DFT results

(10-14) MgCl2, top Mg atom (originally bonded to 5 Cl) carrying 1 SMe2, 1.56 nm² slab cell; r2SCAN+rVV10; Bader charge of the Mg atom 1.73 e; total Bader charge of the ligands 0.02 e; outward displacement of the Mg atom 0.34 Å; length of the Mg atom's shortest bond to the surface 2.43 Å; number of the Mg atom's remaining bonds to the surface 5
MgO(100) at zero adsorbate coverage, top Mg atom (originally bonded to 5 O) carrying 2 OiPr (the surface has 2 H on its O atoms), 1.41 nm² slab cell; r2SCAN+rVV10 (remark: a state may be metastable); Bader charge of the Mg atom 1.74 e; total Bader charge of the ligands -1.72 e; outward displacement of the Mg atom 1.17 Å; length of the Mg atom's shortest bond to the surface 1.99 Å; number of the Mg atom's remaining bonds to the surface 2